first transition state (TS1) in the aqueous reaction of H2O with In(OH)2(H2O)-AsH2 (InAs model cluster, In-As bond cleavage), 2 further explicit waters, in pure water, hydrolysis; at this point: 3 H transfers by ωB97M-V/SMD//B3LYP-D4 -> WBI(In–As_leaving) 0.74, charge of the central In in Knizia's intrinsic atomic orbital scheme 1.41 e, IAO atomic charge on the departing As atom 0.05 e